Simulation summary

formula  space group  system  theory  remark  result
amorphous In-Ga-Zn oxide (In:Ga:Zn = 1:3:6)  -  O atom (bonded to 4 Zn; 2.97 Å from the defect) at two interstitial H from a split H2 (charge 0; as one H on metal and a hydroxyl; the metals nearest to either H are Zn at 1.7 Å, Zn at 1.8 Å, Ga at 2.3 Å, Zn at 2.5 Å and In at 2.7 Å)  HSE06 on r2SCAN geometries  such values missed their lab check; a learned potential made the glass  ¹⁷O quadrupolar coupling constant C_Q -1.96 MHz
CdSe  F-43m, No. 216  shear plane (111), shear direction [11-2], remaining stresses zero  r2SCAN  -  separation of the cadmium–selenium neighbours most extended by the load when sheared to 0% strain 2.654 Å; separation of the cadmium–selenium neighbours most extended by the load when sheared to 1.4% strain 2.655 Å; separation of the cadmium–selenium neighbours most extended by the load when sheared to 3.5% strain 2.657 Å; separation of the cadmium–selenium neighbours most extended by the load when sheared to 7% strain 2.659 Å; separation of the cadmium–selenium neighbours most extended by the load when sheared to 10.5% strain 2.662 Å; separation of the cadmium–selenium neighbours most extended by the load when sheared to 14% strain 2.665 Å